First-principles data

1. rhombohedral lanthanum magnesium manganese oxide (La2MgMnO6) (No. 148): r2SCAN+U and HSE06 highest LO frequency of the IR-active modes 717 cm⁻¹
2. monoclinic CoCu2SiO5 (No. 12): r2SCAN+U and HSE06 highest LO frequency of the IR-active modes 1006 cm⁻¹
3. monoclinic BaSeO3 (No. 11): r²SCAN highest LO frequency of the IR-active modes 814 cm⁻¹
4. AlScO3 perovskite (No. 62): r²SCAN highest LO frequency of the IR-active modes 811 cm⁻¹
5. SiN2 (Pa-3): r²SCAN highest LO frequency of the IR-active modes 912 cm⁻¹
6. rhombohedral Sn2P2S6 (No. 148): r2SCAN and r2SCAN+rVV10 highest LO frequency of the IR-active modes 588 cm⁻¹
7. tetragonal iron rhodium niobium oxide (FeRhNbO6) (No. 102): PBEsol+U highest LO frequency of the IR-active modes 763 cm⁻¹
8. monoclinic calcium zinc bismuth arsenide (Ca2ZnBiAs) (No. 11): r2SCAN and r2SCAN+rVV10 highest LO frequency of the IR-active modes 287 cm⁻¹
9. Al2Se3 (Cc): r²SCAN highest LO frequency of the IR-active modes 440 cm⁻¹
10. orthorhombic AuBaSeF (No. 67): r²SCAN highest LO frequency of the IR-active modes 318 cm⁻¹
11. half-Heusler SnCoV: r²SCAN highest LO frequency of the IR-active modes 330 cm⁻¹
12. monoclinic MgSeF6 (No. 14): r²SCAN highest LO frequency of the IR-active modes 602 cm⁻¹
13. Cu4CdZnSn2S8 (P-42m): r²SCAN highest LO frequency of the IR-active modes 356 cm⁻¹
14. orthopyroxene MgGeO3: r²SCAN highest LO frequency of the IR-active modes 921 cm⁻¹
15. orthorhombic cesium cadmium iodide (Cs3CdI5) (No. 62): r2SCAN and r2SCAN+rVV10 highest LO frequency of the IR-active modes 170 cm⁻¹
16. trigonal yttrium gallium iridium oxide (YGaIrO6) (No. 163): r2SCAN and HSE06 highest LO frequency of the IR-active modes 734 cm⁻¹
17. monoclinic AgScS2O8 (No. 12): r²SCAN highest LO frequency of the IR-active modes 1281 cm⁻¹
18. LuSF (R-3m): r²SCAN highest LO frequency of the IR-active modes 355 cm⁻¹
19. tetragonal rubidium sodium holmium fluoride (Rb2NaHoF6) (No. 87): r²SCAN highest LO frequency of the IR-active modes 468 cm⁻¹
20. trigonal calcium magnesium copper phosphide (Ca3Mg2Cu2P4) (No. 164): r²SCAN highest LO frequency of the IR-active modes 389 cm⁻¹
21. rhombohedral potassium manganese chromium oxide (K3MnCrO8) (No. 160): r²SCAN highest LO frequency of the IR-active modes 1027 cm⁻¹
22. monoclinic Co2O5P (No. 15): r2SCAN+U and HSE06 highest LO frequency of the IR-active modes 1138 cm⁻¹
23. BiCd2O2(AsO4) (Cmc21): r²SCAN highest LO frequency of the IR-active modes 830 cm⁻¹
24. cubic Cs2LiYB6H24 (No. 202): r²SCAN highest LO frequency of the IR-active modes 2510 cm⁻¹